First-principles data

Tl3AsS4 fangite, P incorporated on the S sublattice (P_S); r²SCAN+rVV10, against HSE06's band edges; defect's acceptor level, above the valence-band top 1.08 eV; defect's deepest level, from the nearer band edge 1.08 eV